DFT results

HSE06 predicts that ordered Mg0.5Cd0.5Te (space group #115) has a calculated smallest direct gap of 2.31 eV and a calculated E_g (with SOC) of 2.02 eV.

r2SCAN gives Sr2TlSbO6 (space group #148) a volume per atom of 14.0 Å3/atom.

r2SCAN predicts that SiTeS (space group #14) has a magnetic moment of 0.00 μB per atom.

r2SCAN predicts that SrLaAu3 (space group Cmcm) has an incompressibility of 61 GPa.